WC run on In5GaP4Sb2 (Pm), Pb substituting for In (site 1 of 5), 1 in 10 (remark: doubtful: it includes the strain energy of another functional's geometry) finished: ΔE_sub = 1.2 eV
SOGGA run on Bi3 O7 Ta1 (C222₁), tungsten-on-tantalum substitution, site fraction 1/4 (remark: doubtful: it includes the strain energy of another functional's geometry) finished: ΔE_sub = 3.4 eV
hybrid DFT (HSE06) run on Cr3 Cs1 Rb2 Se6 (Cm) finished: calculated electronic band gap = 1.7 eV
r2SCAN+rVV10 run on TiBi2 (I4/mcm), (101) surface, 11.2 Å film finished: calculated electronic band gap = 0.0 eV